Relaxed structures from a DFT study of the etch step (*Ge)3Ge(NH2) + HF(g) → (*Ge)2GeF(NH2) + *GeH (HF breaking the Ge-Ge back bond) on Ge(111), with one H on each top Ge atom

They can include metastable forms and reference structures, such as a clean host or a free molecule. Learned potentials proposed many of the starting structures, and made any amorphous part.

A slab (FGe54H20N), relaxed in r2SCAN+rVV10 with the first 27 atoms held:
76
Lattice="11.9997 0 0 -5.9999 10.3921 0 0 0 25" pbc="T T F"
H 0 0 6
H 4 0 6
H 8 0 6
H -2 3.464 6
H 2 3.464 6
H 6 3.464 6
H -4 6.928 6
H 0 6.928 6
H 4 6.928 6
Ge 0 0 7.541
Ge 4 0 7.541
Ge 8 0 7.541
Ge -2 3.464 7.541
Ge 2 3.464 7.541
Ge 6 3.464 7.541
Ge -4 6.928 7.541
Ge 0 6.928 7.541
Ge 4 6.928 7.541
Ge 0 2.309 8.358
Ge 4 2.309 8.358
Ge 8 2.309 8.358
Ge -2 5.773 8.358
Ge 2 5.773 8.358
Ge 6 5.773 8.358
Ge -4 9.237 8.358
Ge 0 9.237 8.358
Ge 4 9.237 8.358
Ge -0.004 2.304 10.796
Ge 4.002 2.302 10.782
Ge 8.008 2.305 10.796
Ge -1.998 5.773 10.794
Ge 1.998 5.776 10.795
Ge 6.005 5.776 10.795
Ge -3.999 9.235 10.795
Ge 0.002 9.235 10.795
Ge 4.001 9.24 10.801
Ge 2.004 1.154 11.599
Ge 6.003 1.155 11.598
Ge 10.003 1.15 11.643
Ge 0.002 4.615 11.609
Ge 4.003 4.61 11.581
Ge 8.004 4.615 11.609
Ge -1.997 8.08 11.615
Ge 2.004 8.083 11.624
Ge 6.001 8.084 11.625
Ge 1.999 1.145 14.03
Ge 6.007 1.145 14.029
Ge 0.002 4.613 14.048
Ge 4.005 4.594 14.012
Ge 8.007 4.612 14.048
Ge 10.003 1.142 14.095
Ge -1.996 8.086 14.057
Ge 1.992 8.101 14.073
Ge 6.016 8.101 14.074
Ge 4.004 0.009 14.824
Ge -1.994 3.461 14.845
Ge 2.007 3.453 14.814
Ge 6.005 3.452 14.813
Ge -3.989 6.918 14.837
Ge 0.001 6.919 14.837
Ge 4.005 6.907 14.779
Ge 0.02 0.013 14.877
Ge 7.988 0.014 14.875
H 0.125 0.047 16.404
H 4.007 0.016 16.365
H 7.889 0.047 16.402
H -1.992 3.488 16.386
H 2.025 3.459 16.358
H 5.99 3.458 16.357
H -3.983 6.908 16.381
H -0.001 6.908 16.381
N 4.008 6.905 16.689
H 3.196 6.416 17.055
H 4.827 6.427 17.052
H 4.006 8.377 17.094
F 4.007 9.361 17.237

A slab (FGe54H20N), relaxed in r2SCAN+rVV10 with the first 27 atoms held:
76
Lattice="11.9997 0 0 -5.9999 10.3921 0 0 0 25" pbc="T T F"
H 0 0 6
H 4 0 6
H 8 0 6
H -2 3.464 6
H 2 3.464 6
H 6 3.464 6
H -4 6.928 6
H 0 6.928 6
H 4 6.928 6
Ge 0 0 7.541
Ge 4 0 7.541
Ge 8 0 7.541
Ge -2 3.464 7.541
Ge 2 3.464 7.541
Ge 6 3.464 7.541
Ge -4 6.928 7.541
Ge 0 6.928 7.541
Ge 4 6.928 7.541
Ge 0 2.309 8.358
Ge 4 2.309 8.358
Ge 8 2.309 8.358
Ge -2 5.773 8.358
Ge 2 5.773 8.358
Ge 6 5.773 8.358
Ge -4 9.237 8.358
Ge 0 9.237 8.358
Ge 4 9.237 8.358
Ge 0.002 2.308 10.793
Ge 4.002 2.301 10.792
Ge 8.001 2.307 10.794
Ge -1.998 5.773 10.794
Ge 1.998 5.78 10.797
Ge 6.004 5.771 10.792
Ge -3.993 9.238 10.792
Ge 0.007 9.232 10.799
Ge 3.992 9.235 10.797
Ge 2.002 1.153 11.614
Ge 6.004 1.15 11.612
Ge 10.004 1.153 11.609
Ge 0.003 4.616 11.609
Ge 4 4.614 11.593
Ge 8.004 4.616 11.611
Ge -1.995 8.081 11.612
Ge 6.002 8.084 11.593
Ge 2.003 8.08 11.651
Ge 9.992 1.151 14.046
Ge -0.001 4.625 14.045
Ge 4.004 4.595 14.028
Ge 6.021 8.09 14.028
Ge 2.007 1.149 14.055
Ge 6.008 1.144 14.051
Ge 8.006 4.614 14.051
Ge -1.987 8.079 14.051
Ge 1.993 8.085 14.111
Ge -0.002 0.002 14.827
Ge -1.99 3.457 14.831
Ge 1.996 3.462 14.827
Ge 6.007 3.454 14.826
Ge -3.989 6.925 14.825
Ge 4.032 6.908 14.799
Ge -1.992 10.386 14.838
Ge 8.005 0.01 14.87
Ge -0.007 6.916 14.87
H 8.011 0.072 16.401
H -1.989 3.457 16.372
H 2.014 3.471 16.37
H 5.997 3.464 16.37
H -0.058 6.88 16.401
H 7.997 6.929 16.369
H -1.991 10.386 16.379
H 5.999 10.374 16.371
N 4.093 6.873 16.708
H 4.115 5.919 17.056
H 4.929 7.332 17.056
H 2.832 7.601 17.246
F 2.005 8.078 17.496

A slab (FGe54H20N), relaxed in r2SCAN+rVV10 with the first 27 atoms held:
76
Lattice="11.9997 0 0 -5.9999 10.3921 0 0 0 25" pbc="T T F"
H 0 0 6
H 4 0 6
H 8 0 6
H -2 3.464 6
H 2 3.464 6
H 6 3.464 6
H -4 6.928 6
H 0 6.928 6
H 4 6.928 6
Ge 0 0 7.541
Ge 4 0 7.541
Ge 8 0 7.541
Ge -2 3.464 7.541
Ge 2 3.464 7.541
Ge 6 3.464 7.541
Ge -4 6.928 7.541
Ge 0 6.928 7.541
Ge 4 6.928 7.541
Ge 0 2.309 8.358
Ge 4 2.309 8.358
Ge 8 2.309 8.358
Ge -2 5.773 8.358
Ge 2 5.773 8.358
Ge 6 5.773 8.358
Ge -4 9.237 8.358
Ge 0 9.237 8.358
Ge 4 9.237 8.358
Ge 0.002 2.309 10.795
Ge 3.999 2.31 10.796
Ge 8.004 2.309 10.795
Ge -1.997 5.771 10.796
Ge 2.002 5.769 10.795
Ge 6.001 5.775 10.797
Ge -4 9.235 10.794
Ge -0.001 9.231 10.788
Ge 4.006 9.235 10.794
Ge 6.003 1.148 11.596
Ge 2.002 1.151 11.613
Ge 10.004 1.152 11.611
Ge 0.004 4.616 11.619
Ge 4.005 4.618 11.62
Ge 8.002 4.618 11.616
Ge -1.999 8.08 11.607
Ge 2.003 8.081 11.6
Ge 6.004 8.08 11.622
Ge 6.001 1.125 14.032
Ge -1.998 8.074 14.043
Ge 1.989 8.076 14.034
Ge 10.008 1.149 14.05
Ge 2 1.152 14.053
Ge 0.005 4.617 14.062
Ge 3.986 4.621 14.067
Ge 8.016 4.627 14.061
Ge 5.989 8.07 14.066
Ge 6.005 3.441 14.777
Ge -1.992 3.455 14.84
Ge -3.995 6.937 14.845
Ge -0.001 6.927 14.839
Ge -5.993 10.382 14.837
Ge -2.002 10.381 14.828
Ge 2.008 10.382 14.822
Ge 1.999 3.453 14.852
Ge 3.968 6.927 14.869
H 6.009 3.338 16.339
H 0.005 0.005 16.379
H 1.998 3.44 16.391
H 10.004 3.45 16.382
H -3.958 6.943 16.382
H -0.001 6.938 16.378
H -1.984 10.386 16.37
H 1.998 10.382 16.366
N 3.731 6.868 16.703
H 3.511 7.777 17.093
H 6.179 4.605 17.239
H 4.535 6.496 17.2
F 6.216 5.4 17.735

A slab (FGe54H20N), relaxed in r2SCAN+rVV10 with the first 27 atoms held:
76
Lattice="11.9997 0 0 -5.9999 10.3921 0 0 0 25" pbc="T T F"
H 0 0 6
H 4 0 6
H 8 0 6
H -2 3.464 6
H 2 3.464 6
H 6 3.464 6
H -4 6.928 6
H 0 6.928 6
H 4 6.928 6
Ge 0 0 7.541
Ge 4 0 7.541
Ge 8 0 7.541
Ge -2 3.464 7.541
Ge 2 3.464 7.541
Ge 6 3.464 7.541
Ge -4 6.928 7.541
Ge 0 6.928 7.541
Ge 4 6.928 7.541
Ge 0 2.309 8.358
Ge 4 2.309 8.358
Ge 8 2.309 8.358
Ge -2 5.773 8.358
Ge 2 5.773 8.358
Ge 6 5.773 8.358
Ge -4 9.237 8.358
Ge 0 9.237 8.358
Ge 4 9.237 8.358
Ge 0 2.31 10.795
Ge 4.004 2.308 10.789
Ge 8.002 2.309 10.794
Ge -1.997 5.771 10.795
Ge 2.001 5.774 10.795
Ge 6.003 5.773 10.794
Ge -3.998 9.233 10.794
Ge 0.003 9.234 10.795
Ge 4.002 9.234 10.796
Ge 2.005 1.152 11.598
Ge 6.003 1.152 11.606
Ge 10.002 1.152 11.613
Ge 0.004 4.618 11.616
Ge 4.003 4.615 11.602
Ge 8.003 4.617 11.613
Ge -1.997 8.08 11.612
Ge 2.004 8.081 11.62
Ge 6.002 8.08 11.619
Ge 2.022 1.163 14.034
Ge 6.004 1.151 14.043
Ge 4 4.605 14.037
Ge 9.99 1.157 14.057
Ge 0.006 4.619 14.057
Ge 8.003 4.618 14.053
Ge -1.995 8.076 14.052
Ge 1.996 8.079 14.064
Ge 5.985 8.056 14.066
Ge -1.995 3.465 14.838
Ge 2.005 3.46 14.839
Ge 6.003 3.458 14.825
Ge -3.995 6.928 14.837
Ge 0.001 6.924 14.849
Ge -5.982 10.39 14.775
Ge -1.991 10.385 14.829
Ge 1.995 10.388 14.843
Ge 3.97 6.891 14.867
H 0.087 0.04 16.339
H 4.007 0.003 16.37
H 7.975 0.017 16.381
H 2.012 3.435 16.378
H -1.995 3.462 16.38
H 6 3.456 16.369
H -3.983 6.918 16.38
H -0.014 6.922 16.387
N 3.791 6.72 16.7
H 4.488 6.108 17.108
H 3.822 7.608 17.192
H 4.895 9.936 17.252
F 4.205 9.59 17.784

A slab (FGe54H20N), relaxed in r2SCAN+rVV10 with the first 27 atoms held:
76
Lattice="11.9997 0 0 -5.9999 10.3921 0 0 0 25" pbc="T T F"
H 0 0 6
H 4 0 6
H 8 0 6
H -2 3.464 6
H 2 3.464 6
H 6 3.464 6
H -4 6.928 6
H 0 6.928 6
H 4 6.928 6
Ge 0 0 7.541
Ge 4 0 7.541
Ge 8 0 7.541
Ge -2 3.464 7.541
Ge 2 3.464 7.541
Ge 6 3.464 7.541
Ge -4 6.928 7.541
Ge 0 6.928 7.541
Ge 4 6.928 7.541
Ge 0 2.309 8.358
Ge 4 2.309 8.358
Ge 8 2.309 8.358
Ge -2 5.773 8.358
Ge 2 5.773 8.358
Ge 6 5.773 8.358
Ge -4 9.237 8.358
Ge 0 9.237 8.358
Ge 4 9.237 8.358
Ge 4 2.234 10.743
Ge -0.001 2.324 10.793
Ge 8.005 2.324 10.793
Ge -1.999 5.786 10.795
Ge 2.013 5.768 10.796
Ge 5.987 5.765 10.795
Ge -4.028 9.213 10.814
Ge 0.032 9.215 10.815
Ge 4.002 9.247 10.812
Ge 4.001 4.523 11.487
Ge 1.991 1.145 11.59
Ge 6.013 1.148 11.588
Ge 10.003 1.17 11.619
Ge 0.004 4.636 11.612
Ge 8.001 4.635 11.613
Ge -1.997 8.095 11.617
Ge 2.045 8.065 11.691
Ge 5.962 8.063 11.688
Ge 4.004 4.554 13.878
Ge 2.034 1.253 14.017
Ge 5.975 1.252 14.014
H 4.001 6.087 13.963
Ge 10 1.205 14.059
Ge 0 4.677 14.053
Ge 8.007 4.677 14.054
Ge -1.995 8.138 14.056
Ge 1.978 8.167 14.168
Ge 6.02 8.163 14.165
Ge 0.062 0.121 14.822
Ge 4.006 0.066 14.819
Ge 7.944 0.123 14.831
Ge -1.995 3.516 14.836
Ge 5.99 3.549 14.811
Ge 2.019 3.551 14.812
Ge -3.973 6.976 14.875
Ge -0.02 6.974 14.883
Ge 3.992 7.648 15.497
H 2.093 3.539 16.347
H 5.918 3.533 16.345
F 4.066 6.094 16.345
H 4.009 0.076 16.36
H 0.097 0.185 16.364
H 7.908 0.193 16.368
H -1.993 3.506 16.379
H -3.923 6.937 16.415
H -0.066 6.933 16.421
H 4.06 9.598 17.001
N 3.845 8.612 17.059
H 4.407 8.195 17.792

A slab (FGe54H20N), relaxed in r2SCAN+rVV10 with the first 27 atoms held:
76
Lattice="11.9997 0 0 -5.9999 10.3921 0 0 0 25" pbc="T T F"
H 0 0 6
H 4 0 6
H 8 0 6
H -2 3.464 6
H 2 3.464 6
H 6 3.464 6
H -4 6.928 6
H 0 6.928 6
H 4 6.928 6
Ge 0 0 7.541
Ge 4 0 7.541
Ge 8 0 7.541
Ge -2 3.464 7.541
Ge 2 3.464 7.541
Ge 6 3.464 7.541
Ge -4 6.928 7.541
Ge 0 6.928 7.541
Ge 4 6.928 7.541
Ge 0 2.309 8.358
Ge 4 2.309 8.358
Ge 8 2.309 8.358
Ge -2 5.773 8.358
Ge 2 5.773 8.358
Ge 6 5.773 8.358
Ge -4 9.237 8.358
Ge 0 9.237 8.358
Ge 4 9.237 8.358
Ge -0.058 9.271 10.744
Ge 0.014 2.301 10.795
Ge 3.998 2.34 10.813
Ge 8.017 2.302 10.793
Ge -1.985 5.762 10.793
Ge 2.005 5.784 10.795
Ge 6.01 5.766 10.811
Ge -4.031 9.22 10.815
Ge 3.993 9.228 10.796
Ge 1.926 8.126 11.487
Ge 2.015 1.144 11.618
Ge 10.02 1.142 11.614
Ge 6.005 1.163 11.59
Ge 0.021 4.608 11.613
Ge 8.018 4.607 11.617
Ge -2.005 8.074 11.589
Ge 4.01 4.655 11.684
Ge 5.97 8.052 11.69
Ge 1.95 8.115 13.879
Ge 6.075 1.078 14.018
H 3.282 7.357 13.974
Ge -1.894 8.055 14.014
Ge 2.053 1.125 14.057
Ge 10.059 1.125 14.055
Ge 0.057 4.585 14.054
Ge 8.052 4.591 14.057
Ge 4.07 4.563 14.16
Ge 6.096 8.06 14.168
Ge -1.945 3.434 14.837
Ge 6.083 3.351 14.821
Ge -3.852 6.912 14.83
Ge 0.09 6.895 14.811
Ge 2.073 10.335 14.812
Ge -1.936 10.354 14.818
Ge 2.042 3.42 14.875
Ge -5.941 10.386 14.885
Ge 4.638 6.575 15.488
H 0.117 6.964 16.346
F 3.252 7.269 16.345
H 2.03 10.273 16.347
H 0.052 0.052 16.423
H 6.127 3.286 16.363
H -1.951 3.437 16.379
H 1.988 3.396 16.415
H -3.767 6.907 16.366
H -1.924 10.346 16.36
H 6.326 5.571 16.975
N 5.552 6.218 17.047
H 4.917 5.89 17.767

A slab (FGe54H20N), relaxed in r2SCAN+rVV10 with the first 27 atoms held:
76
Lattice="11.9997 0 0 -5.9999 10.3921 0 0 0 25" pbc="T T F"
H 0 0 6
H 4 0 6
H 8 0 6
H -2 3.464 6
H 2 3.464 6
H 6 3.464 6
H -4 6.928 6
H 0 6.928 6
H 4 6.928 6
Ge 0 0 7.541
Ge 4 0 7.541
Ge 8 0 7.541
Ge -2 3.464 7.541
Ge 2 3.464 7.541
Ge 6 3.464 7.541
Ge -4 6.928 7.541
Ge 0 6.928 7.541
Ge 4 6.928 7.541
Ge 0 2.309 8.358
Ge 4 2.309 8.358
Ge 8 2.309 8.358
Ge -2 5.773 8.358
Ge 2 5.773 8.358
Ge 6 5.773 8.358
Ge -4 9.237 8.358
Ge 0 9.237 8.358
Ge 4 9.237 8.358
Ge 4 2.233 10.74
Ge -0.004 2.322 10.795
Ge 8.008 2.321 10.794
Ge -1.998 5.786 10.795
Ge 2.014 5.767 10.796
Ge 5.989 5.764 10.796
Ge -4.028 9.214 10.813
Ge 0.03 9.217 10.813
Ge 4.002 9.253 10.815
Ge 4.002 4.521 11.483
Ge 1.992 1.147 11.586
Ge 6.013 1.15 11.585
Ge 10.003 1.172 11.639
Ge 0.005 4.634 11.611
Ge 8.003 4.634 11.612
Ge -1.997 8.095 11.615
Ge 2.043 8.067 11.685
Ge 5.962 8.064 11.687
Ge 4.009 4.55 13.873
H 4.014 6.082 13.946
Ge 5.982 1.247 14.008
Ge 2.031 1.252 14.008
Ge 10.003 1.2 14.088
Ge 0.002 4.672 14.052
Ge 8.009 4.671 14.053
Ge -1.994 8.143 14.055
Ge 1.972 8.177 14.16
Ge 6.045 8.182 14.162
Ge 0.068 0.131 14.848
Ge 4.006 0.074 14.811
Ge 7.944 0.125 14.85
Ge -1.993 3.516 14.844
Ge 2.024 3.549 14.808
Ge 5.992 3.543 14.807
Ge -3.967 6.969 14.874
Ge -0.018 6.971 14.872
Ge 4.009 7.645 15.432
H 2.099 3.536 16.343
H 5.919 3.529 16.342
F 3.999 6.106 16.332
H 4.006 0.081 16.353
H 0.167 0.204 16.381
H 7.847 0.2 16.382
H -1.99 3.525 16.386
H -3.92 6.935 16.415
H -0.058 6.936 16.413
N 4.006 8.859 16.832
H 3.201 8.73 17.437
H 4.835 8.766 17.409

A slab (FGe54H20N), relaxed in r2SCAN+rVV10 with the first 27 atoms held:
76
Lattice="11.9997 0 0 -5.9999 10.3921 0 0 0 25" pbc="T T F"
H 0 0 6
H 4 0 6
H 8 0 6
H -2 3.464 6
H 2 3.464 6
H 6 3.464 6
H -4 6.928 6
H 0 6.928 6
H 4 6.928 6
Ge 0 0 7.541
Ge 4 0 7.541
Ge 8 0 7.541
Ge -2 3.464 7.541
Ge 2 3.464 7.541
Ge 6 3.464 7.541
Ge -4 6.928 7.541
Ge 0 6.928 7.541
Ge 4 6.928 7.541
Ge 0 2.309 8.358
Ge 4 2.309 8.358
Ge 8 2.309 8.358
Ge -2 5.773 8.358
Ge 2 5.773 8.358
Ge 6 5.773 8.358
Ge -4 9.237 8.358
Ge 0 9.237 8.358
Ge 4 9.237 8.358
Ge -3.934 9.275 10.74
Ge -0.013 2.307 10.795
Ge 4.006 2.345 10.814
Ge 7.99 2.301 10.795
Ge -2.007 5.76 10.794
Ge 1.987 5.764 10.815
Ge 6.002 5.787 10.796
Ge 0.032 9.221 10.813
Ge 4.012 9.228 10.796
Ge 6.085 8.129 11.482
Ge 5.991 1.146 11.615
Ge 9.989 1.143 11.611
Ge 2.002 1.166 11.585
Ge -0.013 4.607 11.639
Ge 7.988 4.608 11.611
Ge -1.99 8.073 11.584
Ge 3.997 4.661 11.688
Ge 2.034 8.053 11.685
H 4.74 7.34 13.948
Ge 6.065 8.11 13.872
Ge 1.931 1.081 14.009
Ge -2.089 8.053 14.007
Ge 5.952 1.12 14.054
Ge 9.956 1.126 14.052
Ge -0.038 4.593 14.088
Ge 7.959 4.585 14.052
Ge 3.937 4.532 14.163
Ge 1.903 8.061 14.16
Ge 1.921 3.341 14.849
Ge 9.958 3.432 14.843
Ge -0.137 6.914 14.848
Ge 7.928 6.896 14.805
Ge 5.94 10.329 14.808
Ge -2.06 10.35 14.809
Ge 5.981 3.415 14.873
Ge 1.955 10.387 14.872
Ge 3.383 6.564 15.432
H 7.903 6.966 16.34
F 4.713 7.334 16.336
H 5.988 10.271 16.343
H 7.965 0.048 16.413
H 1.907 3.219 16.382
H 6.033 3.392 16.414
H 9.951 3.425 16.384
H -0.252 6.96 16.38
H -2.066 10.344 16.351
N 2.327 5.96 16.83
H 2.826 5.3 17.418
H 2.021 6.723 17.424
